First-principles data

At the DFT-r2SCAN level, the neutral point defect Va_{S} in AgCrS₂ (silver chromium disulfide) [No. 160] (Wyckoff 3a, (x, y, z) = (0, 0, 0.42), S-rich chemical potentials) shows a formation energy E_f of 2.65 eV.
At the DFT-r2SCAN level, the neutral point defect Va_{Zn} in Zn₃Zr₃C [No. 227] (Wyckoff position 32e at (0.2, 0.2, 0.2), Zn-rich limit) shows a formation energy E_f of 2.22 eV.